Relaxed structures from a DFT study of the C vacancy at the Si core of the Frank partial of vacancy type in SiC (P63mc)

They can include metastable forms and reference structures, such as a clean host or a free molecule. Learned potentials proposed many of the starting structures, and made any amorphous part.

The defect in the dipole's cell (C359Si360, charge -2), relaxed in r2SCAN:
719
Lattice="15.9459 -19.0004 0.0069 16.0182 19.0004 0.1043 0 0 12.3107" pbc="T T T"
Si 21.268 -10.877 0.05
C 15.937 -9.071 0.032
C 14.192 -6.489 0.046
C 21.254 -8.989 0.059
Si 19.475 -8.428 0.051
Si 24.798 -8.02 0.08
C 19.481 -6.541 0.068
C 24.798 -6.149 0.086
Si 15.979 -5.928 0.06
Si 21.238 -5.849 0.077
Si 26.51 -5.222 0.096
C 16.024 -4.059 0.087
C 21.251 -3.986 0.091
C 10.705 -3.711 0.061
Si 17.789 -3.434 0.089
Si 12.544 -3.337 0.09
Si 22.988 -3.271 0.106
C 26.469 -3.283 0.107
Si 28.148 -2.3 0.093
C 17.86 -1.563 0.106
C 23.132 -1.371 0.12
Si 16.125 -0.932 0.124
Si 21.317 -0.899 0.087
C 28.043 -0.243 0.11
C 16.112 0.933 0.142
Si 19.485 1.551 0.099
C 8.987 2.867 0.116
C 14.288 3.413 0.138
C 19.479 3.424 0.092
Si 10.731 3.751 0.142
Si 16.031 4.057 0.117
C 10.689 5.611 0.109
Si 7.121 5.753 0.067
C 16.009 5.933 0.099
Si 12.458 6.383 0.106
Si 17.775 6.567 0.087
C 7.13 7.66 0.069
C 12.467 8.262 0.092
Si 10.66 8.696 0.089
Si 15.993 9.081 0.083
C 10.662 10.578 0.08
Si 14.174 11.563 0.079
C 12.684 -1.511 0.163
Si 10.975 -0.868 0.218
Si 14.382 1.552 0.175
C 11.036 0.92 0.275
Si 9.218 1.025 0.389
Si 6.354 0.229 1.228
C 7.997 -3.323 1.409
Si 4.458 -2.308 1.432
C 4.497 -0.358 1.361
C 16.797 -16.749 1.493
C 18.626 -14.197 1.53
C 13.255 -14.02 1.522
Si 15.045 -13.478 1.529
C 9.731 -11.116 1.526
Si 13.286 -10.828 1.545
C 7.945 -8.399 1.505
Si 11.512 -8.155 1.543
C 6.165 -5.682 1.482
Si 7.969 -5.232 1.466
C 2.632 -2.903 1.466
Si 0.799 0.326 1.46
Si 22.165 1.481 1.511
C 6.352 2.287 1.484
Si 2.671 2.88 1.484
Si 20.411 -13.514 1.554
C 15.051 -11.562 1.551
C 20.406 -11.584 1.579
Si 18.611 -10.993 1.567
C 18.599 -9.094 1.582
C 13.266 -8.933 1.558
C 23.926 -8.738 1.613
Si 16.83 -8.454 1.577
Si 22.122 -8.29 1.602
C 16.841 -6.566 1.597
C 22.123 -6.42 1.614
C 11.516 -6.27 1.556
Si 18.607 -5.933 1.607
Si 13.336 -5.834 1.586
Si 23.873 -5.668 1.622
C 18.637 -4.063 1.625
C 13.392 -3.984 1.625
C 23.852 -3.839 1.638
Si 15.177 -3.417 1.63
Si 20.389 -3.399 1.631
Si 9.815 -3.014 1.603
C 29.114 -2.923 1.619
Si 25.473 -2.843 1.649
C 20.471 -1.541 1.64
Si 18.719 -0.933 1.646
C 30.916 -0.301 1.598
C 27.428 2.58 1.59
Si 29.225 3.051 1.603
Si 8.038 3.312 1.63
C 22.099 3.334 1.592
Si 23.897 3.722 1.57
Si 18.645 4.05 1.637
C 8.032 5.223 1.618
C 23.941 5.596 1.606
C 13.37 5.847 1.647
C 18.642 5.928 1.626
Si 25.753 5.976 1.617
Si 9.778 6.106 1.641
Si 15.127 6.54 1.637
Si 20.423 6.491 1.616
C 9.799 7.99 1.629
Si 7.984 8.385 1.611
C 15.122 8.428 1.625
C 20.42 8.38 1.612
Si 23.996 8.704 1.614
Si 13.329 8.952 1.628
Si 18.659 9.07 1.615
C 13.317 10.852 1.619
C 18.643 10.972 1.607
Si 11.508 11.321 1.618
Si 22.204 11.404 1.603
Si 16.86 11.634 1.611
C 11.493 13.237 1.618
C 16.843 13.556 1.603
Si 13.217 14.105 1.614
Si 18.64 14.171 1.591
Si 14.976 16.762 1.597
C 15.267 -1.553 1.664
Si 13.543 -0.914 1.698
Si 27.265 0.631 1.726
C 13.556 0.928 1.724
C 18.682 0.929 1.663
Si 16.952 1.562 1.679
C 11.675 3.325 1.691
C 16.891 3.44 1.656
Si 13.407 3.994 1.674
C 9.946 -1.18 1.787
Si 24.066 -0.917 1.769
Si 11.821 1.51 1.787
C 8.76 -0.07 2.038
C 7.282 -0.564 2.61
Si 7.18 -2.515 2.904
Si 3.571 0.305 2.936
Si 25.023 0.954 2.875
C 14.067 -16.685 3.04
Si 15.887 -16.094 3.04
Si 8.846 -7.862 3.043
C 8.831 -5.958 3.022
Si 5.313 -4.954 3.015
C 5.347 -3.007 2.979
C 1.731 -0.324 2.986
C 3.595 2.239 3.014
Si 5.408 2.91 3.033
C 24.722 2.884 3.044
C 15.926 -14.167 3.064
Si 17.72 -13.553 3.074
Si 12.382 -13.313 3.064
C 17.723 -11.633 3.1
C 12.382 -11.394 3.079
Si 15.947 -10.966 3.095
Si 21.268 -10.879 3.126
Si 10.633 -10.587 3.069
C 15.937 -9.072 3.111
C 21.254 -8.992 3.133
C 10.599 -8.689 3.075
Si 14.177 -8.368 3.103
Si 19.472 -8.432 3.128
C 14.192 -6.49 3.123
C 19.475 -6.55 3.144
Si 15.978 -5.929 3.138
Si 10.658 -5.577 3.094
C 10.704 -3.711 3.138
Si 26.556 3.293 3.134
C 5.389 4.875 3.085
Si 7.121 5.752 3.145
C 21.285 5.824 3.148
Si 23.088 6.288 3.141
C 7.131 7.66 3.146
C 23.081 8.178 3.149
Si 21.327 8.937 3.148
C 21.306 10.835 3.143
Si 19.541 11.579 3.143
C 19.53 13.502 3.131
Si 15.93 14.191 3.143
C 15.91 16.119 3.133
Si 17.732 16.751 3.111
Si 24.799 -8.023 3.152
C 24.8 -6.154 3.157
Si 21.229 -5.865 3.155
Si 26.515 -5.225 3.159
C 16.022 -4.06 3.165
C 21.234 -4.013 3.168
Si 17.788 -3.435 3.167
Si 12.544 -3.337 3.167
Si 22.97 -3.332 3.187
C 26.487 -3.29 3.165
Si 28.176 -2.31 3.166
C 17.857 -1.565 3.185
C 12.683 -1.511 3.24
C 23.069 -1.488 3.24
Si 16.123 -0.934 3.201
Si 21.331 -0.917 3.191
C 28.164 -0.267 3.193
Si 30.003 0.356 3.153
C 16.108 0.93 3.215
C 21.366 0.917 3.157
Si 19.588 1.545 3.179
Si 14.38 1.552 3.25
C 8.987 2.867 3.193
C 14.289 3.413 3.214
C 19.499 3.414 3.169
Si 10.731 3.751 3.22
Si 21.267 3.951 3.156
Si 16.032 4.057 3.194
C 26.597 5.219 3.16
C 10.689 5.611 3.186
C 16.009 5.933 3.176
Si 12.458 6.383 3.184
Si 17.775 6.566 3.165
C 12.468 8.262 3.17
C 17.768 8.461 3.155
Si 10.661 8.695 3.166
Si 15.993 9.08 3.161
C 10.663 10.576 3.156
C 15.975 10.984 3.153
Si 14.175 11.562 3.156
C 14.149 13.501 3.151
Si 10.975 -0.869 3.296
C 11.035 0.92 3.352
Si 9.217 1.025 3.466
Si 6.354 0.229 4.306
C 4.497 -0.358 4.44
Si 7.969 -5.232 4.543
C 7.997 -3.323 4.487
C 2.632 -2.904 4.545
Si 4.458 -2.308 4.51
Si 0.805 0.324 4.544
C 16.798 -16.75 4.573
C 18.627 -14.198 4.609
C 13.242 -14.041 4.599
Si 15.036 -13.49 4.606
Si 20.411 -13.515 4.632
C 15.046 -11.569 4.627
C 9.73 -11.12 4.604
Si 18.611 -10.994 4.645
Si 13.285 -10.829 4.621
C 13.266 -8.934 4.634
C 7.945 -8.4 4.581
Si 11.512 -8.155 4.618
C 11.516 -6.27 4.633
C 6.165 -5.682 4.56
C 6.352 2.287 4.562
Si 2.671 2.879 4.563
Si 23.899 3.675 4.633
C 20.406 -11.585 4.657
C 18.599 -9.096 4.661
C 23.927 -8.74 4.69
Si 16.83 -8.455 4.656
Si 22.118 -8.302 4.68
C 16.84 -6.567 4.675
C 22.114 -6.441 4.692
Si 18.606 -5.935 4.685
Si 13.335 -5.834 4.663
Si 23.864 -5.713 4.703
C 18.635 -4.065 4.704
C 13.391 -3.984 4.702
C 23.837 -3.91 4.714
Si 15.176 -3.417 4.708
Si 20.387 -3.4 4.707
Si 9.814 -3.014 4.681
Si 25.473 -2.958 4.71
C 29.121 -2.93 4.7
C 15.265 -1.554 4.741
C 20.459 -1.543 4.723
Si 24.189 -1.092 4.717
Si 18.716 -0.933 4.725
C 30.932 -0.303 4.684
C 25.355 0.377 4.668
Si 27.241 0.493 4.723
C 18.695 0.928 4.712
Si 16.961 1.561 4.737
C 27.39 2.501 4.68
Si 29.199 3.018 4.688
Si 8.037 3.311 4.707
C 22.098 3.325 4.694
C 16.894 3.439 4.729
Si 18.65 4.045 4.712
C 8.032 5.223 4.695
C 23.946 5.573 4.655
C 13.37 5.846 4.724
C 18.643 5.925 4.7
Si 25.753 5.969 4.698
Si 9.779 6.105 4.719
Si 15.126 6.54 4.714
Si 20.426 6.484 4.689
C 9.8 7.989 4.706
Si 7.985 8.383 4.688
C 15.122 8.427 4.702
C 20.42 8.376 4.686
Si 23.996 8.701 4.688
Si 13.329 8.951 4.706
Si 18.66 9.069 4.691
C 13.318 10.851 4.696
C 18.644 10.971 4.684
Si 11.508 11.319 4.693
Si 22.204 11.403 4.68
Si 16.86 11.633 4.689
C 11.492 13.236 4.691
C 16.843 13.555 4.682
Si 13.218 14.101 4.692
Si 18.64 14.171 4.669
Si 14.982 16.76 4.678
Si 13.542 -0.914 4.775
C 13.556 0.928 4.8
Si 22.205 1.455 4.806
C 11.674 3.325 4.768
Si 13.407 3.994 4.75
C 9.945 -1.18 4.865
Si 11.821 1.509 4.864
C 8.759 -0.071 5.116
C 7.282 -0.565 5.688
Si 7.18 -2.515 5.982
Si 3.571 0.305 6.016
C 14.059 -16.693 6.121
Si 15.881 -16.099 6.118
C 15.922 -14.171 6.141
Si 12.384 -13.307 6.141
Si 10.636 -10.584 6.144
Si 8.846 -7.861 6.119
C 8.831 -5.958 6.099
Si 5.313 -4.954 6.093
C 5.346 -3.007 6.057
C 1.733 -0.325 6.068
Si 24.413 1.234 6.144
C 3.594 2.238 6.092
Si 5.408 2.909 6.111
Si 17.718 -13.555 6.151
C 17.722 -11.636 6.177
C 12.388 -11.388 6.157
Si 15.945 -10.97 6.171
Si 21.267 -10.881 6.205
C 15.936 -9.074 6.188
C 21.253 -8.996 6.214
C 10.6 -8.686 6.15
Si 14.177 -8.368 6.179
Si 19.474 -8.432 6.206
Si 24.801 -8.032 6.235
C 14.192 -6.49 6.2
C 19.477 -6.547 6.222
C 24.802 -6.168 6.242
Si 15.978 -5.929 6.216
Si 21.233 -5.861 6.23
Si 10.658 -5.577 6.171
Si 26.517 -5.241 6.242
C 16.022 -4.06 6.243
C 21.243 -4.001 6.243
C 10.704 -3.711 6.216
Si 17.787 -3.435 6.244
Si 12.544 -3.337 6.245
Si 22.985 -3.311 6.247
C 26.488 -3.317 6.246
Si 28.166 -2.319 6.241
Si 29.983 0.351 6.227
C 24.723 3.07 6.184
Si 26.548 3.297 6.218
Si 21.263 3.957 6.233
C 5.389 4.874 6.163
C 26.611 5.235 6.236
Si 7.121 5.752 6.223
C 21.281 5.831 6.226
Si 23.087 6.283 6.205
Si 17.775 6.566 6.239
C 7.131 7.659 6.224
C 23.082 8.176 6.22
C 12.47 8.26 6.248
C 17.769 8.461 6.231
Si 10.663 8.692 6.244
Si 21.327 8.937 6.222
Si 15.994 9.08 6.238
C 10.666 10.572 6.233
C 21.306 10.835 6.219
C 15.975 10.983 6.23
Si 14.175 11.561 6.234
Si 19.541 11.579 6.221
C 14.148 13.5 6.231
C 19.53 13.502 6.209
Si 15.93 14.191 6.222
C 15.91 16.118 6.214
Si 17.732 16.751 6.191
C 17.855 -1.564 6.263
C 12.683 -1.511 6.317
C 23.136 -1.428 6.262
Si 16.123 -0.933 6.278
Si 21.337 -0.902 6.26
C 28.118 -0.278 6.253
C 16.114 0.932 6.283
C 21.21 0.912 6.284
Si 19.52 1.542 6.27
Si 14.383 1.552 6.322
C 8.986 2.867 6.271
C 14.288 3.413 6.29
C 19.488 3.417 6.25
Si 10.731 3.751 6.297
Si 16.031 4.056 6.268
C 10.689 5.611 6.264
C 16.009 5.932 6.252
Si 12.459 6.382 6.261
Si 10.975 -0.869 6.373
C 11.035 0.92 6.429
Si 9.217 1.025 6.543
Si 6.354 0.229 7.384
C 4.497 -0.359 7.518
C 6.164 -5.681 7.637
Si 7.969 -5.232 7.62
C 7.997 -3.323 7.565
C 2.631 -2.904 7.623
Si 4.458 -2.308 7.588
Si 0.794 0.323 7.622
C 6.352 2.287 7.64
Si 2.668 2.878 7.64
C 16.793 -16.752 7.651
C 18.624 -14.199 7.686
C 13.244 -14.037 7.677
Si 15.036 -13.489 7.684
Si 20.41 -13.516 7.71
C 15.047 -11.569 7.706
C 20.405 -11.586 7.735
C 9.735 -11.107 7.681
Si 18.61 -10.994 7.723
Si 13.288 -10.825 7.698
C 18.599 -9.095 7.739
C 13.266 -8.931 7.712
Si 16.829 -8.456 7.733
C 7.944 -8.399 7.656
Si 11.512 -8.154 7.695
C 11.516 -6.269 7.71
Si 13.336 -5.834 7.741
C 25.311 0.457 7.711
Si 23.889 3.768 7.727
Si 18.639 14.171 7.747
C 23.926 -8.742 7.771
Si 22.119 -8.3 7.758
C 16.84 -6.567 7.753
C 22.115 -6.436 7.769
Si 18.607 -5.934 7.762
Si 23.864 -5.7 7.778
C 18.637 -4.065 7.78
C 13.391 -3.984 7.78
C 23.837 -3.889 7.786
Si 15.176 -3.417 7.785
Si 20.39 -3.401 7.783
Si 9.815 -3.014 7.758
Si 25.477 -2.942 7.784
C 29.113 -2.93 7.78
C 15.265 -1.553 7.818
C 20.471 -1.55 7.794
Si 24.208 -1.057 7.781
Si 18.72 -0.933 7.799
C 30.911 -0.305 7.761
Si 27.19 0.526 7.771
C 18.656 0.926 7.804
Si 22.228 1.46 7.796
Si 16.939 1.562 7.823
C 27.385 2.52 7.76
Si 29.193 3.022 7.765
Si 8.038 3.311 7.786
C 11.674 3.325 7.846
C 22.102 3.341 7.769
C 16.886 3.441 7.807
Si 13.407 3.994 7.827
Si 18.64 4.05 7.787
C 8.032 5.223 7.774
C 23.941 5.631 7.75
C 13.37 5.846 7.802
C 18.64 5.93 7.777
Si 25.76 5.986 7.772
Si 9.779 6.105 7.797
Si 15.127 6.539 7.791
Si 20.422 6.495 7.763
C 9.8 7.989 7.785
Si 7.985 8.382 7.767
C 15.123 8.427 7.78
C 20.419 8.384 7.762
Si 23.996 8.704 7.762
Si 13.33 8.95 7.784
Si 18.659 9.071 7.768
C 13.319 10.85 7.775
C 18.642 10.973 7.762
Si 11.509 11.315 7.774
Si 22.203 11.404 7.757
Si 16.859 11.634 7.767
C 11.493 13.229 7.775
C 16.842 13.556 7.761
Si 13.216 14.101 7.772
Si 14.973 16.759 7.756
C 9.946 -1.18 7.943
Si 13.542 -0.914 7.852
C 13.557 0.929 7.875
Si 11.821 1.51 7.94
C 8.76 -0.07 8.194
C 7.283 -0.564 8.766
C 5.347 -3.007 9.135
Si 7.18 -2.515 9.06
C 1.726 -0.325 9.145
Si 3.568 0.304 9.093
C 14.053 -16.691 9.198
Si 15.878 -16.1 9.195
C 15.922 -14.171 9.219
Si 17.717 -13.555 9.229
Si 12.388 -13.299 9.218
C 12.391 -11.382 9.234
Si 15.945 -10.969 9.249
Si 10.639 -10.578 9.222
C 10.601 -8.682 9.229
Si 8.845 -7.861 9.197
C 8.83 -5.958 9.177
Si 10.658 -5.577 9.249
Si 5.313 -4.954 9.171
Si 24.439 1.262 9.208
C 3.593 2.238 9.169
Si 5.407 2.909 9.189
C 5.388 4.874 9.24
C 17.721 -11.635 9.256
Si 21.267 -10.879 9.283
C 15.936 -9.073 9.266
C 21.253 -8.993 9.292
Si 14.177 -8.367 9.257
Si 19.474 -8.43 9.283
Si 24.798 -8.025 9.314
C 14.192 -6.489 9.278
C 19.478 -6.545 9.3
C 24.797 -6.156 9.321
Si 15.979 -5.928 9.293
Si 21.234 -5.858 9.307
Si 26.515 -5.238 9.321
C 16.023 -4.059 9.32
C 21.246 -4 9.32
C 10.705 -3.711 9.294
Si 17.789 -3.435 9.322
Si 12.544 -3.337 9.323
Si 22.984 -3.301 9.322
C 26.482 -3.315 9.325
Si 28.154 -2.311 9.319
C 17.856 -1.566 9.338
C 23.139 -1.417 9.33
Si 21.339 -0.902 9.326
C 28.07 -0.265 9.325
Si 29.96 0.355 9.304
C 21.226 0.914 9.318
Si 19.514 1.544 9.332
C 8.987 2.867 9.349
C 24.722 3.105 9.264
Si 26.546 3.317 9.291
C 19.481 3.421 9.323
Si 21.248 3.977 9.292
Si 16.028 4.059 9.347
C 26.615 5.251 9.313
C 10.689 5.611 9.342
Si 7.121 5.752 9.301
C 21.275 5.847 9.299
C 16.008 5.934 9.331
Si 23.077 6.317 9.287
Si 12.459 6.382 9.339
Si 17.774 6.569 9.317
C 7.13 7.659 9.303
C 23.078 8.197 9.301
C 12.469 8.261 9.326
C 17.769 8.463 9.31
Si 10.661 8.695 9.322
Si 21.324 8.945 9.301
Si 15.993 9.081 9.316
C 10.663 10.577 9.314
C 21.304 10.84 9.297
C 15.974 10.985 9.308
Si 14.174 11.563 9.313
Si 19.54 11.581 9.299
C 14.146 13.502 9.311
C 19.529 13.503 9.287
Si 15.928 14.192 9.3
C 15.905 16.119 9.293
Si 17.729 16.751 9.268
C 12.684 -1.51 9.395
Si 16.122 -0.933 9.355
C 16.099 0.932 9.367
Si 14.375 1.553 9.403
C 14.285 3.414 9.369
Si 10.732 3.751 9.375
Si 10.976 -0.868 9.451
C 11.038 0.92 9.507
Si 9.219 1.025 9.621
Si 6.354 0.229 10.461
C 7.997 -3.323 10.642
C 4.497 -0.359 10.595
C 16.795 -16.751 10.726
C 7.944 -8.397 10.737
C 6.164 -5.681 10.715
Si 7.969 -5.232 10.699
C 2.631 -2.904 10.7
Si 4.458 -2.308 10.665
Si 0.789 0.326 10.697
C 6.352 2.287 10.717
Si 2.67 2.879 10.717
C 18.625 -14.198 10.763
C 13.243 -14.035 10.755
Si 15.037 -13.488 10.762
Si 20.411 -13.515 10.787
C 15.047 -11.568 10.784
C 20.406 -11.584 10.813
C 9.735 -11.102 10.758
Si 18.611 -10.992 10.8
Si 13.288 -10.824 10.777
C 18.599 -9.093 10.817
C 13.266 -8.93 10.791
C 23.925 -8.737 10.848
Si 16.83 -8.454 10.81
Si 22.119 -8.295 10.836
Si 11.512 -8.153 10.775
C 16.841 -6.566 10.83
C 22.116 -6.429 10.848
C 11.516 -6.269 10.789
Si 18.608 -5.932 10.84
Si 13.336 -5.833 10.819
Si 9.815 -3.014 10.836
C 30.897 -0.301 10.838
C 25.264 0.466 10.833
Si 22.124 1.513 10.839
C 27.378 2.523 10.834
Si 29.192 3.025 10.841
C 22.081 3.377 10.831
Si 23.878 3.805 10.784
C 23.936 5.653 10.825
Si 25.76 5.995 10.848
Si 20.421 6.497 10.843
Si 7.984 8.385 10.845
C 20.42 8.385 10.843
Si 23.995 8.707 10.845
Si 18.659 9.072 10.847
C 18.643 10.973 10.84
Si 22.203 11.405 10.836
Si 16.859 11.634 10.845
C 16.843 13.556 10.837
Si 18.64 14.171 10.824
Si 14.968 16.763 10.835
Si 23.86 -5.686 10.859
C 18.639 -4.064 10.858
C 13.392 -3.984 10.858
C 23.831 -3.869 10.871
Si 15.177 -3.416 10.863
Si 20.392 -3.4 10.859
Si 25.479 -2.94 10.865
C 29.105 -2.918 10.859
C 15.267 -1.552 10.897
C 20.469 -1.548 10.862
Si 24.202 -1.072 10.865
Si 13.543 -0.913 10.931
Si 18.717 -0.931 10.873
Si 27.163 0.546 10.864
C 18.651 0.93 10.873
Si 16.934 1.563 10.897
Si 8.038 3.311 10.863
C 11.675 3.325 10.925
C 16.884 3.442 10.885
Si 13.407 3.994 10.907
Si 18.638 4.053 10.863
C 8.032 5.223 10.851
C 13.37 5.847 10.881
C 18.64 5.932 10.856
Si 9.779 6.106 10.874
Si 15.127 6.54 10.87
C 9.799 7.99 10.862
C 15.122 8.428 10.858
Si 13.329 8.952 10.862
C 13.316 10.853 10.853
Si 11.507 11.322 10.854
C 11.489 13.241 10.858
Si 13.213 14.107 10.851
C 9.946 -1.18 11.02
C 13.557 0.929 10.958
Si 11.822 1.51 11.021
C 8.761 -0.07 11.272
C 7.283 -0.564 11.843
Si 7.18 -2.515 12.137
Si 24.143 1.37 12.056
Si 5.313 -4.954 12.248
C 5.347 -3.007 12.212
C 1.728 -0.324 12.218
Si 3.57 0.305 12.169
C 3.594 2.238 12.246
C 14.063 -16.683 12.272
Si 15.886 -16.096 12.27
C 15.925 -14.168 12.296
Si 17.719 -13.553 12.306
Si 12.387 -13.3 12.296
C 17.723 -11.634 12.333
C 12.388 -11.384 12.311
Si 15.946 -10.966 12.326
Si 10.637 -10.58 12.302
C 10.6 -8.684 12.309
Si 14.177 -8.367 12.336
Si 8.846 -7.861 12.277
C 8.831 -5.957 12.255
Si 10.658 -5.577 12.327
Si 5.408 2.909 12.266
C 24.711 3.102 12.315
C 5.389 4.874 12.318
Si 17.73 16.751 12.344
Si 29.961 0.366 12.388
C 21.175 0.918 12.366
Si 26.548 3.315 12.359
Si 21.247 3.978 12.376
C 26.609 5.242 12.389
C 21.277 5.843 12.384
Si 23.082 6.301 12.379
C 23.081 8.186 12.386
C 17.769 8.462 12.389
Si 21.325 8.941 12.382
C 21.305 10.837 12.376
C 15.974 10.984 12.386
Si 19.541 11.58 12.377
C 14.148 13.502 12.386
C 19.53 13.503 12.364
Si 15.929 14.192 12.376
C 15.908 16.12 12.367
